Computed values

Q: What does r2SCAN meta-GGA give for Mn at the Σ11 (113)[1-10] symmetric tilt grain boundary in fcc Rh (one solute atom per 0.84 nm²) (remark: only its sign was checked against measurements)?
A: The Rice-Wang embrittlement energy per solute atom, signed negative for embrittlers and positive for cohesion enhancers, solute at its lowest-energy site on either fracture surface is -0.28 eV and the ΔW<sub>sep</sub> (solute at its lowest-energy fracture-surface site) is -0.05 J/m².

Task: estimate the harmonic free energies on rev-vdW-DF2 result for an adlayer of atomic I on Pt(111) (1.29 nm² cell) (remark: rough, and ignores reactions).
Answer: equilibrium areal density of the adsorbate at 200 °C and an I2 pressure of 10 Pa 6.2 per nm², equilibrium areal density of the adsorbate at 300 °C and an I2 pressure of 10 Pa 6.2 per nm² and equilibrium areal density of the adsorbate at 400 °C and an I2 pressure of 10 Pa 5.4 per nm²

Q: What does LAK + Landauer transport give for C solutes at the symmetric Σ7 (21-30)[0001] tilt boundary in hcp Ru (interstitial site, solute coverage 3.28 atoms/nm²) (remark: the same calculation in r2SCAN missed its lab check on pure metals' clean boundaries; may not be converged)?
A: The added area-specific resistance vs. the undoped boundary is 0.107 fΩ m², the Sharvin-corrected specific resistance is 0.686 fΩ m², the electron reflection coefficient R (mean) is 50.1 % and the Landauer conductance per unit cross-sectional area is 0.7310 ×10¹⁵ S/m².

Q: What does r2SCAN+rVV10 give for a surface Hf atom (bonded to 6 O, and to Cl of the adsorbate; 1.1 Å below the adsorbate-free surface's top heavy atom) beside the adsorbed product of the step O-H* + TaCl5 → O-TaCl4* + HCl on monoclinic HfO<sub>2</sub>(001) hydroxylated to 7.6 bridged OH groups/nm² (adsorption density 0.95 nm⁻²) (remark: the product may have lower forms)?
A: The shortest Hf–O bond length is 2.05 angstrom, the largest bond length d(Hf–O) is 2.22 angstrom and the Hf–Cl bond length to the adsorbate is 2.73 angstrom.

Task: estimate the scalar-relativistic ωB97M-V result for an isolated Hg⁰–Hg⁰ atom pair (lowest state identified, spin-unrestricted SCF) (remark: unlike r2SCAN's).
Answer: net unpaired electron count at an internuclear distance of 0.5 Å 2

Task: estimate the B2GP-PLYP-D3(BJ)//ωB97X-D3(BJ) result for the gas-phase ion-pair formation e⁻ + W(OMe) → W⁺ + OCH3⁻ + e⁻ (remark: not checked against measurements; a ground state's spin is unsure).
Answer: thermodynamic threshold (T = 0 K) 10.26 eV

Task: estimate the TASK result for Cl on S's site near the interface of amorphous HfO2 on monolayer MoS2 (1L-MoS<sub>2</sub> side of interface 1, defect-interface separation 1.3 Å) (remark: one site in one model; shallow levels aren't counted; includes a wider rearrangement of the stack; a broken-symmetry spin state; its depth differs with its charge).
Answer: stable charge state with the Fermi level at the VBM of monolayer MoS<sub>2</sub> 1 e and stable charge state with the Fermi level at the conduction band minimum of monolayer MoS<sub>2</sub> -2 e

Q: What does rev-vdW-DF2 give for cleavage of hydrogen from surface-bound CH<sub>3</sub>C, with CH<sub>2</sub>C and H both staying adsorbed, on Al<sub>3</sub>Ti(110) terminated by aluminum (remark: this method missed its lab check)?
A: The activation energy from the adsorbed reactant is 0.68 eV.

Task: estimate the CCSD(T)//ωB97X-D3(BJ) result for the addition reaction WOCl<sub>4</sub> + SiH<sub>4</sub> → W(SiH<sub>3</sub>)(OH)Cl<sub>4</sub> in the gas phase (remark: not checked against measurements; its basis overbinds saddles with such heavy atoms, so the barrier is probably too low).
Answer: enthalpy of activation at 298 K (singlet pathway, from separated reactants) 202.4 kJ mol⁻¹

Task: estimate the a mean-field microkinetic model on optB88-vdW//rev-vdW-DF2 (worse than guessing on published processes) result for thermal ALD of RuSi on Ru/Si-terminated CsCl-type RuSi(110) from Ru(C6H6)(chd), then SiH2Cl2 (doses: 10 Pa for 2 s then 100 Pa for 10 s, with 5 s purges, chd: 1,3-cyclohexadiene) (remark: this model missed its lab check; growth from the precursor alone may be false; the model has no sink for the precursor's carbon, so any that stays limits growth; some by-products' volatility is assumed; self-limited growth, off the film's composition, with solid SiC favoured).
Answer: net growth per cycle (GPC) of Ru at 400 °C 2.2 atoms/nm² and net growth per cycle (GPC) of Si at 400 °C 3.3 atoms/nm²

Q: What does PBE0-D3(BJ)//ωB97X-D3(BJ) give for the gas-phase dissociative electron attachment e⁻ + AlCl3(NMe3) → AlCl2(NMe3)⁻ + Cl (remark: not checked against measurements)?
A: The thermodynamic threshold (T = 0 K) is 4.09 eV.

Task: estimate the r2SCAN meta-GGA result for interstitial oxygen in amorphous Ga<sub>2</sub>O<sub>3</sub> (at a site where it rests at charge 0 as a peroxide ion, with O bonded to Ga at 2.14 Å, Ga at 2.16 Å, and O bonded to Ga at 1.84 Å) (remark: a learned potential made the glass; not checked against measurements, and a related check on crystals missed; one site in one model).
Answer: (0/2-) defect level above the top of the valence band 0.99 eV

Q: What does HSE06 hybrid DFT give for TiRh<sub>3</sub> (No. 221) (relaxed using the r2SCAN functional)?
A: The resistivity–mean free path product, constant-λ approximation is 7.84 ×10⁻¹⁶ Ω m².

Q: What does PBE0-D3(BJ) give for the gas-phase reaction TiCl3(NEt2) → TiCl2(NEt2) + Cl?
A: The d(Ti-Cl) to the leaving ligand in the reactant is 2.210 angstrom, the total Wiberg-Mayer bond index to the leaving ligand is 0.93, the relaxed force constant of the bond that breaks is 227 N/m, the net Bader charge on the leaving group in the reactant is -0.60 e and the electronic bond dissociation energy without fragment relaxation is 440 kJ mol⁻¹.

Q: What does r2SCAN-D4/SMD//B3LYP-D4 give for the aqueous cleavage of the Si-N bond of Si(OH)3-NHSiH3 (a cluster model of silicon nitride) by H2F3⁻ (3 further explicit waters, etchant at 1 mol/L, associative path) (remark: this method missed its lab check)?
A: The relative Gibbs energy of the pre-reactive complex (25 °C, separated reactants as zero) is -2.5 kJ mol⁻¹, the first transition-state free energy referenced to the reactants at infinite separation (silicon–fluorine bond formation, 25 °C) is 41.3 kJ mol⁻¹, the ΔG<sub>IM</sub> relative to the sum of the isolated reactants (adduct intermediate, T = 25 °C) is -14.7 kJ mol⁻¹, the G<sub>rel</sub>(TS2) at 25 °C (Si–N bond rupture, isolated reactants = 0) is -12.9 kJ mol⁻¹ and the free energy of the product complex with respect to the isolated reactants at 25 °C is -57.8 kJ mol⁻¹.

Q: What does r2SCAN meta-GGA give for gallium incorporated on the silicon sublattice (Ga<sub>Si</sub>) in Si<sub>2</sub>CN<sub>4</sub> (No. 41) (remark: this charge state isn't settled)?
A: The nearest-neighbor Ga-N distance (charge state -3) is 1.86 angstrom and the Δr(Ga) from the lattice site, q = -3 is 0.16 angstrom.

Task: estimate the r2SCAN meta-GGA result for a titanium substitutional (Ti<sub>Au</sub>) in Au (remark: the same calculation in PBEsol missed its lab check).
Answer: one third of the trace of the isotropic elastic dipole tensor, Tr(P)/3 (positive if the defect expands the lattice) -1.1 eV

Q: What does r2SCAN+rVV10 give for the etch step (*O)Si(CH3)3 + H2O(g) → *OH + Si(CH3)3(OH)(g) (H2O breaking the last Si-O back bond) on (101)-oriented α-cristobalite SiO<sub>2</sub> with 4.9 single surface silanol groups per square nanometer (1.63 nm² supercell) (remark: charges from the smooth valence density)?
A: The AIM atomic charge of the reacting Si at the TS geometry is 2.88 e and the AIM atomic charge of the reacting H at the TS geometry is 0.70 e.

Task: estimate the LAK result for Nb3Rh (Pm-3n) (r2SCAN structure).
Answer: resistivity–mean free path product, constant-λ approximation 15.2 ×10⁻¹⁶ Ω m²

Task: estimate the harmonic transition-state theory on optB88-vdW//rev-vdW-DF2 result for conversion of surface-bound cyclo[CH<sub>2</sub>CHCHCHCHCHCHCH] to cyclo[CHCHCHCHCHCHCHCH] by O adatoms, with OH* as co-product, on Cu(111) (remark: the same calculation in rev-vdW-DF2 missed its lab check on barriers).
Answer: log10 of the forward rate constant in s⁻¹ at 200 °C, per site at unit coverages 9.2, log10 of the forward rate constant in s⁻¹ at 300 °C, per site at unit coverages 9.9, log10 of the forward rate constant in s⁻¹ at 400 °C, per site at unit coverages 10.4 and lg(k<sub>rev</sub>/s⁻¹) at 300 °C, site-normalised, unit coverages 3.5

Task: estimate the PBE0-D3(BJ)//ωB97X-D3(BJ) result for the gas-phase ion-pair formation e⁻ + SnCl2(AsH3) → SnCl(AsH3)⁺ + Cl⁻ + e⁻ (remark: not checked against measurements).
Answer: thermodynamic threshold (T = 0 K) 6.85 eV

Task: estimate the r2SCAN meta-GGA result for an O atom (bonded to 1 In and 3 Zn at 1.98 to 2.11 Å) in a-InZnO (In:Zn = 1:5) (defect-free, melt-quenched sample 2) (remark: such values missed their lab check; a learned potential made the glass).
Answer: ¹⁷O C_Q -2.51 MHz and electric field gradient asymmetry parameter 0.57

Task: estimate the HSE06 on r2SCAN geometries result for an In atom (bonded to 6 O at 2.13 to 2.32 Å) in amorphous indium gallium zinc oxide with an atomic ratio of In:Ga:Zn = 5:1:3 (defect-free, melt-quenched sample 4) (remark: such values missed their lab check, which had only other elements; a learned potential made the glass).
Answer: C_Q(¹¹⁵In) 120 MHz

Task: estimate the transition-state theory on rev-vdW-DF2//r2SCAN+rVV10 result for the reaction Hf(NMe2)4 → C8H23HfN4* + H* (by C-H scission; Hf(NMe2)4 = tetrakis(dimethylamido)hafnium) at a full inhibitor layer of ethanethiol (bound by EtSH → C2H5S* + ½ H2; 6.1 per nm²), less one molecule per cell, on bare W(110) (1.48 nm² cell, gas at 10 Pa) (remark: not checked against measurements; assumes that the H is carried off; the inhibitors move aside, over an unknown barrier; with estimated vibrations).
Answer: log₁₀ of the net reaction rate per surface site (s⁻¹) at 150 °C, side reactions ignored -12.6, log₁₀ of the net reaction rate per surface site (s⁻¹) at 250 °C, side reactions ignored -11.5 and log₁₀ of the net reaction rate per surface site (s⁻¹) at 350 °C, side reactions ignored -10.7

Task: estimate the r2SCAN+rVV10 result for an unsupported 8-cation-layer Hf<sub>0.5</sub>Zr<sub>0.5</sub>O<sub>2</sub> (-111) slab cleaved from the monoclinic P21/c phase (layered Hf/Zr ordering, 4 adsorbed H<sub>2</sub>O per face, 44 Å² surface cell) (remark: the same calculation in HSE06 missed its lab check; some molecules are loosely bound and turn easily; sensitive to the arrangement of H; the k-mesh can miss a band edge).
Answer: ionization energy (IE) from the bulk VBM to the higher of the two faces' vacuum levels 5.57 eV and IE from the bulk valence band edge (lower-E<sub>vac</sub> face) 5.53 eV

Task: estimate the r2SCAN+rVV10 result for w-Al<sub>0.83</sub>Sc<sub>0.17</sub>N:In with In at 12.5% of cation sites (zero stress, one Al<sub>34</sub>Sc<sub>8</sub>In<sub>6</sub>N<sub>48</sub> special quasirandom structure (SQS)).
Answer: longitudinal acoustic velocity along c (open circuit) 8.87 km/s

Task: estimate the r2SCAN-D4/SMD//B3LYP-D4 result for the splitting of the SiHF-Si bond by HF at a (100)-type edge atom of a water-solvated ten-atom silicon cage with dangling bonds saturated by hydrogen (3 added explicit waters, c(etchant) = 1 mol/L, along the associative path) (remark: this method missed its lab check; the change with temperature is unreliable; B3LYP-D4 and ωB97M-V disagree, so the saddle may be misplaced).
Answer: base-10 logarithm of the per-bond Eyring rate in s⁻¹ at 80 °C and an etchant concentration of 1 mol L⁻¹ 0.7

Task: estimate the r2SCAN meta-GGA result for an O atom (of a hydroxyl; neighbours Zn at 2.07 Å (which has 4 O), In at 2.12 Å (5 O); H at 0.981 Å; 0.98 Å from the defect) at interstitial H (charge +1; as a hydroxyl; nearest metals Zn at 2.4 Å, In at 2.7 Å, In at 2.7 Å, In at 2.7 Å and Ga at 3.4 Å) in amorphous In-Ga-Zn oxide (In:Ga:Zn = 3:1:2) (remark: not checked against measurements; a learned potential made the glass; without the cell's charged background, about 0.2 eV higher per unit of positive charge; with the core hole its sign may differ).
Answer: initial-state contribution to the O 1s binding energy shift from the average over O atoms in the defect-free film 0.63 eV and defect-induced initial-state shift in the O 1s binding energy of the same atom 1.34 eV

Task: estimate the LAK on r2SCAN geometries result for an In atom (bonded to 5 O; 2.27 Å from the defect) at an O vacancy (charge +2; the missing O was bonded to 3 In and 1 Ga; nearest metals Ga at 1.9 Å, In at 2.3 Å, In at 2.5 Å, In at 2.5 Å and In at 3.4 Å) in amorphous In-Ga oxide (In:Ga = 3:1) (remark: such values missed their lab check, which had only other elements; a learned potential made the glass; includes a lasting rearrangement of the glass).
Answer: C_Q(¹¹⁵In) -373 MHz

Q: What does ωB97M-V//ωB97X-D3(BJ) give for gaseous BH(NH2) (name: amidohydridoboron) (remark: not checked against measurements)?
A: The first vertical ionization energy is 7.92 eV and the adiabatic ionization potential is 6.78 eV.

Task: estimate the LAK ΔSCF on r2SCAN geometries result for amorphous In-Ga-Zn oxide (In:Ga:Zn = 1:4:1) (defect-free, quenched sample 1) (remark: such values missed their lab check; a learned potential made the glass).
Answer: shift of the mean ΔBE (O 1s − In 3d) from its value in crystalline In<sub>2</sub>O<sub>3</sub> 0.29 eV, Δ(ΔBE) vs. crystalline β-Ga<sub>2</sub>O<sub>3</sub> (mean O 1s BE minus mean Ga 2p BE) -0.10 eV and shift of the mean ΔBE (O 1s − Zn 2p) from its value in crystalline ZnO -0.35 eV

Task: estimate the r2SCAN on HSE06 geometries result for a vacancy–vacancy defect pair (V<sub>C</sub>–V<sub>C</sub>) in cubic diamond (C) (charge +1, spin 1/2, about Cs symmetry, nucleus: C with 4 C at 1.54 to 1.56 Å, 2.43 Å from the atom with the most spin, mean of 2 alike, the higher in isotropic coupling's size of 2 such) (remark: may be spin-contaminated).
Answer: ∫(ρ↑ − ρ↓) dV over the atom's Voronoi cell 0.023 electrons